Calculated properties

Task: estimate the r2SCAN meta-GGA result for AlGaZnNb (No. 119).
Answer: mean Bader basin volume (Nb) 16.7 Å³, mean Bader basin volume (Zn) 16.6 Å³, mean Bader basin volume (Ga) 16.8 Å³ and mean Bader basin volume (Al) 12.6 Å³

Task: estimate the r2SCAN meta-GGA result for InYF6 (No. 225).
Answer: mean Bader basin volume (Y) 12.5 Å³, mean Bader basin volume (In) 11.1 Å³ and mean Bader basin volume (F) 17.7 Å³

Q: What does r2SCAN meta-GGA give for CuPd2Ta (No. 59)?
A: The mean Bader basin volume (Ta) is 13.2 Å³, the mean Bader basin volume (Pd) is 16.5 Å³ and the mean Bader basin volume (Cu) is 12.1 Å³.

Task: estimate the r2SCAN meta-GGA result for Ta3CaS6 (No. 193).
Answer: mean Bader basin volume (Ca) 14.1 Å³, mean Bader basin volume (Ta) 13.1 Å³ and mean Bader basin volume (S) 25.6 Å³

Q: What does r2SCAN meta-GGA give for GaCu11La (No. 12)?
A: The mean Bader basin volume (La) is 19.9 Å³, the mean Bader basin volume (Cu) is 13.0 Å³ and the mean Bader basin volume (Ga) is 13.6 Å³.

Task: estimate the r2SCAN meta-GGA result for Pd2ZrSi (Cmcm).
Answer: mean Bader basin volume (Pd) 18.6 Å³, mean Bader basin volume (Zr) 13.8 Å³ and mean Bader basin volume (Si) 13.2 Å³

Q: What does r2SCAN meta-GGA give for RhMn2S4 (No. 74)?
A: The mean Bader basin volume (Mn) is 12.0 Å³, the mean Bader basin volume (Rh) is 14.0 Å³ and the mean Bader basin volume (S) is 22.5 Å³.

Task: estimate the r2SCAN meta-GGA result for SnAu3Y4 (No. 25).
Answer: mean Bader basin volume (Y) 16.6 Å³, mean Bader basin volume (Au) 32.7 Å³ and mean Bader basin volume (Sn) 34.4 Å³

Q: What does r2SCAN meta-GGA give for Ru2LaC2 (No. 70)?
A: The mean Bader basin volume (La) is 19.9 Å³, the mean Bader basin volume (Ru) is 14.8 Å³ and the mean Bader basin volume (C) is 10.6 Å³.

Q: What does r2SCAN meta-GGA give for barium hexatitanate (No. 2)?
A: The mean Bader basin volume (Ba) is 23.2 Å³, the mean Bader basin volume (Ti) is 6.9 Å³ and the mean Bader basin volume (O) is 12.7 Å³.

Task: estimate the r2SCAN meta-GGA result for Sn6LaSr (No. 123).
Answer: mean Bader basin volume (Sr) 18.7 Å³, mean Bader basin volume (La) 23.2 Å³ and mean Bader basin volume (Sn) 30.3 Å³

Task: estimate the r2SCAN meta-GGA result for SmLiGe2 (No. 62).
Answer: mean Bader basin volume (Li) 3.5 Å³, mean Bader basin volume (Sm) 20.4 Å³ and mean Bader basin volume (Ge) 28.3 Å³

Task: estimate the r2SCAN+rVV10 result for Bi2Ba6NS (No. 225).
Answer: mean Bader basin volume (Ba) 31.1 Å³, mean Bader basin volume (Bi) 68.0 Å³, mean Bader basin volume (N) 18.7 Å³ and mean Bader basin volume (S) 31.1 Å³

Q: What does r2SCAN+rVV10 give for La4RuSe3 (P2/c)?
A: The mean Bader basin volume (La) is 23.3 Å³, the mean Bader basin volume (Ru) is 32.4 Å³ and the mean Bader basin volume (Se) is 33.8 Å³.

Q: What does r2SCAN+rVV10 give for Zn2TlCsCl6 (No. 15)?
A: The mean Bader basin volume (Cs) is 39.5 Å³, the mean Bader basin volume (Tl) is 31.8 Å³, the mean Bader basin volume (Zn) is 12.8 Å³ and the mean Bader basin volume (Cl) is 34.5 Å³.

Task: estimate the r2SCAN meta-GGA result for MgSc2GeC (No. 123).
Answer: mean Bader basin volume (Sc) 11.3 Å³, mean Bader basin volume (Mg) 5.8 Å³, mean Bader basin volume (Ge) 36.9 Å³ and mean Bader basin volume (C) 19.4 Å³